DFT results

HSE06 gives the Cs2Li3At5 (010) surface [C2/m] (4.8 Å slab) an electron affinity (EA) of 2.1 eV.